Simulation summary

PtPdNi5 (Imm2)
functional: PET-OMat-S (machine-learned potential)
bulk modulus B: 198 GPa

CdSc2O4 (P-42m)
functional: MACE-MPA-0 (machine-learned potential)
bulk modulus B: 70 GPa

Ag6PNbS8 (P-4m2)
functional: MACE-MPA-0 (machine-learned potential)
bulk modulus B: 21 GPa

MgTiN2 (I41/amd)
functional: PET-MAD-S 1.6 (machine-learned potential)
bulk modulus B: 202 GPa

AlMnPd6 (P4/mmm)
functional: GGA-PBEsol
bulk modulus B: 188 GPa

CaCdAs (C2/m)
functional: HSE06 hybrid DFT
bulk modulus B: 48 GPa

AgZrPd2 (P63/mmc)
functional: optPBE-vdW
bulk modulus B: 133 GPa

Ca4ZnCu5In2 (Amm2)
functional: PET-OMAD-S (machine-learned potential)
bulk modulus B: 61 GPa

Bi3MnFeSb3O14 (R-3m)
functional: PET-OMat-S (machine-learned potential)
remark: not the ground state
bulk modulus B: 144 GPa

ordered In0.6Ga0.4P0.2As0.8 (Cm)
functional: PET-OMAD-S (machine-learned potential)
bulk modulus B: 59 GPa

Na2LiAg3C6 (R32)
functional: PET-OMat-S+D3(BJ) (machine-learned potential)
bulk modulus B: 30 GPa

Li4NpO5 (I4/m)
functional: r2SCAN meta-GGA
bulk modulus B: 91 GPa